Computed values

1. hexagonal intermetallic YCuSn in P6$_3$mc, on the lattice of YAuSn: r2SCAN+SOC near-Fermi-level density of states (DOS, window half-width ≈ 0.2 eV) 0.135 states/eV per atom
2. orthorhombic barium strontium calcium oxide (Ba$_2$SrCaO$_8$) in Immm: DFT (LDA) (remark: doubtful: it includes the strain energy of another functional's geometry) energy relative to the composition-weighted average of BaSrO$_4$ and BaCaO$_4$ in their Cmmm forms -5.679 meV/atom
3. BaCuZnIn in R3m: PET-OMAD-S (machine-learned potential) Voigt–Reuss–Hill shear modulus 13.69 GPa, VRH Young's modulus 37.17 GPa, c$_{11}$ 73.81 GPa, c$_{12}$ 41.11 GPa, c$_{13}$ 25.42 GPa, c$_{33}$ 64.37 GPa
4. orthorhombic copper tin telluride (Cu$_2$SnTe$_3$) in Imm2, at 6 GPa: DFT (LDA) frequency of the lowest Γ-point optical mode (negative values denote imaginary frequencies) 31.63 1/cm
5. monoclinic CdZn$_3$SSe$_3$ in Cm: DFT-PBEsol CBM effective mass 0.10 m_e
6. orthorhombic gallium aluminum arsenide (GaAl$_2$As$_3$) in C222$_1$: PBEsol+D3(BJ) enthalpy of formation -0.33 eV per atom
7. monoclinic InSn$_3$C$_3$N in Pm: DFT (LDA) (remark: doubtful: it includes the strain energy of another functional's geometry) enthalpy of formation 0.54 eV per atom
8. orthorhombic iron cobalt aluminum silicide (FeCo$_5$Al$_3$Si$_3$) in Imm2: MACE-MPA-0 (machine-learned potential) enthalpy of formation -0.58 eV per atom